Simulation summary

We ran BEEF-vdW on Co₅Fe₃Ni₂ (Cm) and found that its mean density of states in a window of roughly ±0.4 eV centred on EF is 1.081 states/eV per atom, its spin polarization near the Fermi level is -52.01 % and its largest local magnetic moment (spin contribution) is 2.461 μ_B. We ran r2SCAN+D3(BJ)+SOC on a neutral tin-on-platinum antisite (next to 4 Pd and 8 Pt) in PdPt₆Sn (P4/mmm) (supercell of 32 atoms) and found that its mean density of states in a window of roughly ±0.4 eV centred on EF is 0.806 states/eV per atom. When a neutral aluminum-on-platinum antisite (next to 1 Al, 2 Ge, 4 Pt and 4 Sc) in AlGePt₄Sc₂ (Amm2) (supercell of 24 atoms) is calculated with HISS, the mean density of states in a window of roughly ±0.4 eV centred on EF is 0.238 states/eV per atom. When ordered Hf₀.₂₅Ti₀.₇₅N (I4/mmm) is calculated with OFR2, the mean density of states in a window of roughly ±0.4 eV centred on EF is 0.439 states/eV per atom. When Mn substituting for Ta (site 2 of 3) in Ta5Rh (P4/mmm) (1 in 20) is calculated with r2SCAN, the mean density of states in a window of roughly ±0.4 eV centred on EF is 0.816 states/eV per atom, the spin polarization near the Fermi level is 6.63 %, the net spin magnetic moment per cell is 3.878 μ_B and the largest local magnetic moment (spin contribution) is 3.841 μ_B. We ran mBEEF on a neutral zirconium vacancy (8-fold site) in Ge₄Ni₂Zr₃ (C2/m) (supercell of 27 atoms) and found that its mean density of states in a window of roughly ±0.4 eV centred on EF is 0.489 states/eV per atom. We ran PBEsol on barium at the strontium position in AlO₆Sr₂Ti (Fm3̄m) (1/8 substitution) and found that its mean density of states in a window of roughly ±0.4 eV centred on EF is 0.496 states/eV per atom. When In substituting for Al in V2Rh9Al (P4/mmm) (1 in 4) is calculated with PBEsol, the mean density of states in a window of roughly ±0.4 eV centred on EF is 0.819 states/eV per atom. We ran PBEsol on a neutral gold-on-palladium antisite (site 2 of 5) in AuNbPd₁₄ (P4/mmm) (supercell of 32 atoms) and found that its mean density of states in a window of roughly ±0.4 eV centred on EF is 1.075 states/eV per atom. We ran vdW-DF-cx on silver at the copper position in AlCuIrRu (P4mm) (1/8 substitution) and found that its mean density of states in a window of roughly ±0.4 eV centred on EF is 0.734 states/eV per atom. When Nb substituting for Hf in Hf2Si (I4/mcm) (25% Nb) is calculated with HSE06, the mean density of states in a window of roughly ±0.4 eV centred on EF is 0.348 states/eV per atom. We ran LDA on HfS₄V (P3̄m1) and found that its mean density of states in a window of roughly ±0.4 eV centred on EF is 0.460 states/eV per atom, its spin polarization near the Fermi level is 71.68 % and its largest local magnetic moment (spin contribution) is 1.122 μ_B. We ran r2SCAN+D3(BJ) on scandium at the hafnium position in Cu₂HfP₂ (P3̄m1) (1/6 substitution) and found that its mean density of states in a window of roughly ±0.4 eV centred on EF is 0.124 states/eV per atom. When Ag₂F₇K₃ (Ccce) is calculated with HSE06, the mean density of states in a window of roughly ±0.4 eV centred on EF is 0.197 states/eV per atom. We ran PBEsol on a neutral B vacancy (site 2 of 3) in Ta2NbMoB4 (Amm2) (24-atom cell) and found that its mean density of states in a window of roughly ±0.4 eV centred on EF is 0.247 states/eV per atom. When a neutral antimony vacancy in NbSbTa₂ (P4₂/mmc) (supercell of 32 atoms) is calculated with rev-vdW-DF2, the mean density of states in a window of roughly ±0.4 eV centred on EF is 0.870 states/eV per atom. When Co₂Ga₅La (Immm) is calculated with WC, the mean density of states in a window of roughly ±0.4 eV centred on EF is 0.564 states/eV per atom. We ran HSE06 on Al substituting for Zn in Ba2CoZnN (P4/mmm) (1 in 6) and found that its mean density of states in a window of roughly ±0.4 eV centred on EF is 0.485 states/eV per atom. We ran r2SCAN+D3(BJ)-ATM on a neutral titanium vacancy (12-fold site) in NTi₄ (Pm3̄m) (supercell of 35 atoms) and found that its mean density of states in a window of roughly ±0.4 eV centred on EF is 0.904 states/eV per atom. When a neutral silver vacancy (site 6 of 8) in Ag₈CuIn₃ (P3m1) (supercell of 48 atoms) is calculated with HSE06 (remark: doubtful: the cells may differ in a second way, such as a distortion that only some of them made, so their differences needn't come from the stated change), the mean density of states in a window of roughly ±0.4 eV centred on EF is 0.256 states/eV per atom. When cadmium at the magnesium position in B₂Mg₂Rh₅Zn (P4/mbm) (1/8 substitution) is calculated with r2SCAN, the mean density of states in a window of roughly ±0.4 eV centred on EF is 0.316 states/eV per atom. When N substituting for C (next to 1 Si and 3 W) in NbWSi2C4 (P3m1) (1 in 16) is calculated with optB88-vdW, the mean density of states in a window of roughly ±0.4 eV centred on EF is 0.353 states/eV per atom. We ran rVV10 on bismuth at the selenium position (site 2 of 5) in Pt₅SSe₅Te₄ (P3m1) (1/15 substitution) and found that its mean density of states in a window of roughly ±0.4 eV centred on EF is 0.353 states/eV per atom. When a neutral boron-on-gallium antisite in B₂GaRh₅Sc₂ (P4/mbm) (supercell of 40 atoms) is calculated with r2SCAN, the mean density of states in a window of roughly ±0.4 eV centred on EF is 0.295 states/eV per atom.